First-principles data

According to RPBE, a neutral Ru vacancy in BaCuRuAs2 (I-4m2) (periodic cell with 25 atoms) has a density of states within about 0.4 eV of the Fermi level of 0.719 states/eV per atom.
At the PBE level, eta-MgZn2 (P63/mmc) (remark: doubtful) shows a density of states within about 0.4 eV of the Fermi level of 0.270 states/eV per atom.
At the LDA level, an Al atom occupying a Si lattice site (site 1 of 3) in ordered Ge0.125Si0.875 (R3) (biaxially strained by -1.5% in the (0001) plane ({111} in cubic notation), substituted fraction 1/28) shows a density of states within about 0.4 eV of the Fermi level of 0.146 states/eV per atom.
At the optB86b-vdW level, neutral Cu on the Ir site in IrCuAl2 (Cmme) (periodic cell with 32 atoms) shows a density of states within about 0.4 eV of the Fermi level of 0.194 states/eV per atom.
At the rev-vdW-DF2 level, P substituting for S in Ta5AuS (F-43m) (1 in 4) shows a density of states within about 0.4 eV of the Fermi level of 0.582 states/eV per atom.
According to PBEsol, a neutral O vacancy (next to 1 Ru and 2 Ti) in TiRuO4 (P-421m) (periodic cell with 24 atoms) has a density of states within about 0.4 eV of the Fermi level of 0.428 states/eV per atom.
At the RPBE level, NbPSe (C2/m) shows a density of states within about 0.4 eV of the Fermi level of 0.499 states/eV per atom.
At the PBE level, a Ge atom occupying an Al lattice site (next to 3 N) in ordered In1.5Al1.5N2P (P3m1) (with 11.1% germanium) shows a density of states within about 0.4 eV of the Fermi level of 0.095 states/eV per atom.
According to PBEsol, TaSiC2 (P3m1) (remark: doubtful: the average over energy may be far from the value at the Fermi level itself, and can even change the other way) has a density of states within about 0.4 eV of the Fermi level of 0.241 states/eV per atom.
At the LDA level, nickel monoaluminide (R-3m) shows a density of states within about 0.4 eV of the Fermi level of 0.410 states/eV per atom.
According to r²SCAN, MnCo (Pm-3m) has a density of states within about 0.4 eV of the Fermi level of 0.760 states/eV per atom, a spin polarisation near the Fermi level of 69.00 % and a largest spin moment on one atom of 3.095 μB.
According to PBE, a Sc atom occupying a Ti lattice site (14-fold site) in Ti5Nb (P6/mmm) (substitution level 1/30) has a density of states within about 0.4 eV of the Fermi level of 1.310 states/eV per atom.
At the SCAN level, neutral Si on the Pt site in HfPtSi2 (Pmc21) (periodic cell with 32 atoms) shows a density of states within about 0.4 eV of the Fermi level of 0.454 states/eV per atom.
According to LDA, a neutral Zr vacancy in zirconium tribromide (P63/mcm) (periodic cell with 24 atoms) (remark: doubtful: the average over energy may be far from the value at the Fermi level itself, and can even change the other way) has a density of states within about 0.4 eV of the Fermi level of 0.019 states/eV per atom.
According to optB86b-vdW, CdSn5O6 (Pmm2) has a density of states within about 0.4 eV of the Fermi level of 0.128 states/eV per atom.
At the revPBE level, a neutral Mg vacancy in MgAl2 (P-3m1) (24-atom cell) shows a density of states within about 0.4 eV of the Fermi level of 0.430 states/eV per atom.
At the PBEsol level, Ge5Sn (P3m1) shows a density of states within about 0.4 eV of the Fermi level of 0.084 states/eV per atom.
According to PBE, Mg2La (I41/amd) has a density of states within about 0.4 eV of the Fermi level of 1.029 states/eV per atom.
At the r²SCAN level, Zr substituting for Ti (site 2 of 3) in TaTi3Si4 (Pmmm) (8.33% Zr) shows a density of states within about 0.4 eV of the Fermi level of 0.545 states/eV per atom.
At the PBEsol level, a Hf atom occupying a Nb lattice site in Ta2NbWMo2 (Cmm2) (substitution level 1/4) shows a density of states within about 0.4 eV of the Fermi level of 0.737 states/eV per atom.
According to PBE, Ba2BiSbS6 (C2/m) has a density of states within about 0.4 eV of the Fermi level of 0.251 states/eV per atom.
At the vdW-DF-C09 level, Ti2OSSe (P-6m2) shows a density of states within about 0.4 eV of the Fermi level of 0.646 states/eV per atom.
At the r²SCAN level, a Bi atom occupying a Si lattice site (site 1 of 4) in ordered Hf0.5Zr0.25Ti0.25Si (Pm) (substitution level 1/16) shows a density of states within about 0.4 eV of the Fermi level of 0.319 states/eV per atom.
According to PBE, a B atom occupying a C lattice site in Pb2CGe (R3m) (substitution level 1/7) has a density of states within about 0.4 eV of the Fermi level of 0.281 states/eV per atom.